Simulation summary

With r²SCAN+rVV10//rev-vdW-DF2, we obtain for the bond scission of adsorbed CHCO that gives CHC* and O* on ruthenium (10-15) (remark: not checked against measurements) a ΔEr (each adsorbed species calculated separately) of -1.32 eV.
Calculations on the reaction [C2H3O2]* + Ru(EtCp)(NC4H4) → EtCp* + [C2H3O2]Ru(NC4H4) (Ru(EtCp)(NC4H4) = (ethylcyclopentadienyl)(pyrrolyl)ruthenium) at a full inhibitor layer of acetic acid (bound by AcOH + OH* → C2H3O2* + H2O; 0.7 per nm²) on methylated a-SiO2 slab modeling SiOCH, bearing 2.8 Si-CH3 groups and 1.4 OH groups per nm² (1.45 nm² surface unit cell) with ωB97M-V//r²SCAN+rVV10 (remark: not checked against measurements; one patch of a glass that a learned potential made; the slab may have a lower form) yield an energy of the separated products relative to the separated reactants of 2.91 eV.
With rev-vdW-DF2, we obtain for the reaction TiI* → Ti* + I* on Si-terminated C54-TiSi2(111) precovered with 8.8 Si per nm² (1.36 nm² surface supercell) (remark: this method puts whole depositions too far uphill) a ΔEr (each adsorbed species calculated separately) of 0.74 eV.
Calculations on the bond scission of adsorbed CH2CH(CH2)O that gives CH2CHCH2* and O* on molybdenum (110) with RPBE//rev-vdW-DF2 (remark: not checked against measurements) yield a ΔEr (each adsorbed species calculated separately) of -1.95 eV.